Calculated properties

According to r2SCAN+D3(BJ), PtS2Cl6 (No. 2) (under 8 GPa) has a longest distance from Pt to its first shell of neighbours of 2.282 Å and a change in volume of -21.09 %.